DFT results

r2SCAN run on LiMg₂ in I4/mmm (remark: −0.35 eV and −0.37 eV on other faces) finished: atomic chlorine adsorption energy minus OH adsorption energy from the r²SCAN meta-GGA = -0.923 eV